Computed values

Compound	Symmetry	Functional	Formation enthalpy [eV/atom]
HfZrTa₂N₂	Imma	r2SCAN+SOC	-1.25
Ca₂PN₃	Cmc2₁	PET-MAD-S 1.6+D3(BJ) (machine-learned potential)	-1.35